According to r2SCAN+rVV10, a surface In atom (bonded to 5 O, and to N of the adsorbate; 1.2 Å below the adsorbate-free surface's top heavy atom) beside intact adsorbed pyridine on bare bixbyite In2O3(111) (coverage 0.56 per nm²) has a minimum In–O bond length of 2.13 angstrom, a length of the longest indium–oxygen bond of 2.22 angstrom and an In–N bond length to the adsorbate of 2.41 angstrom.